DFT results

Compound	Symmetry	System	Theory	Result
trigonal NbAlC2	P3m1	-	r2SCAN	average DOS within approximately ±0.2 eV of the Fermi level 0.136 states/eV per atom
orthorhombic ZrTaSiGe	Pmmm	at p = 12 GPa	optB88-vdW	average DOS within approximately ±0.2 eV of the Fermi level 0.441 states/eV per atom
rhombohedral VCr3Si4	R3	+2.4% (0001) biaxial strain	PBEsol	average DOS within approximately ±0.2 eV of the Fermi level 0.941 states/eV per atom; energy difference ΔE with respect to the unstrained lattice 16.73 meV atom⁻¹; mean in-plane normal stress in the tension-positive convention 8.787 GPa
monoclinic Cu2Ag5In3	Pm	+1.5% (001) biaxial strain	PBE	average DOS within approximately ±0.2 eV of the Fermi level 0.337 states/eV per atom; energy difference ΔE with respect to the unstrained lattice 1.863 meV atom⁻¹; mean in-plane normal stress in the tension-positive convention 1.069 GPa